First-principles data

Crystal & System & Theory & Remark & Reverse activation barrier from the separately adsorbed products [eV] \\
\hline
reaction Si$_{3}$H$_{8}$* → SiH$_{3}$SiH$_{2}$SiH$_{2}$* + H* on Ru/Si-terminated CsCl-type RuSi(110) precovered with 14.4 Si per nm² & 0.97 nm² of surface per periodic cell & optB88-vdW//rev-vdW-DF2 & the same calculation in rev-vdW-DF2 missed its lab check on clean surfaces' barriers; the surface itself rearranges & 1.36 \\